As measured, unstrained ZnTiO3 (R-3) has a static permittivity of 21 (ceramic, microwave frequency). With r2SCAN meta-GGA, we obtain for ilmenite-type zinc metatitanate in R-3 (uniaxial strain ε = +0.75% along [0001]) a static permittivity of 25.
Calculations on Mg4SnZnO6 in P-3m1 with DFT (PBEsol) yield an energy of formation of -2.2 eV/atom.